According to PET-MAD-S 1.6 (machine-learned potential), a neutral N vacancy in theta-TaN (space group P-6m2) (36-atom cell, N-rich) has a defect formation energy of 3.39 eV.